crystal, space group, case, functional, computed smallest direct gap [eV]
Zr3SiO8, P2/m, on the lattice of Sn3SiO8, PBE0@PBE, 5.510